DFT results

HSE gives Co2TaSi3 [No. 115] a bulk modulus of 203 GPa.
PET-OMAD-S (machine-learned potential) gives YRhCuSi2 [No. 119] a bulk modulus of 134 GPa.
PET-OMAD-S (machine-learned potential) gives CsGeH3 [R3m] a bulk modulus of 10 GPa.
GGA-PBEsol predicts that ordered IrIn0.2Al0.8 [No. 123] has a bulk modulus of 231 GPa.